First-principles data

Formula & System & Method & Remark & Result \\
\hline
C-type Sc2O3 & nearest-neighbor Mg_Sc–N_O pair, minimum-energy configuration at every charge state & HSE06 & not checked against measurements & transition level above valence band (+2/+1) 2.16 eV; pressure coefficient of the transition level's height above the valence band (+2/+1) -25 meV/GPa; pressure coefficient of the transition level's depth below the conduction band (+2/+1) 33 meV/GPa \\
amorphous InGaZnO_x (In/Ga/Zn molar ratio 3/2/1) & O atom (bonded to 1 In, 2 Ga and 1 Zn; 2.46 Å from the defect) at an O vacancy holding one H (charge -1; as H on metal; the missing O was bonded to 2 In, 1 Ga and 1 Zn; nearest metals Ga at 1.9 Å, Zn at 2.1 Å, In at 2.2 Å, In at 2.4 Å and In at 3.6 Å) & r2SCAN & not checked against measurements; a learned potential made the glass; it may ionize in a larger cell; metals trap two of the electrons, and in HSE06 such forms are almost never as stable as charge +1; without the cell's charged background, about 0.2 eV higher per unit of positive charge; with the core hole its sign may differ & initial-state O 1s binding-energy shift (relative to its element's mean in the defect-free film) 0.38 eV; initial-state O 1s binding-energy shift (relative to the same atom without the defect) -0.04 eV \\